Y₃Ni₂PdAl₃ [P6̄2m] by r2SCAN => average volume per atom 19 Å³/atom
WCr₃ [P4/mmm] by r2SCAN => small-sphere absorption in water over the 400–700 nm range 7.0 μm²/μm³, small-sphere absorption in water over the 700–1350 nm range 2.2 μm²/μm³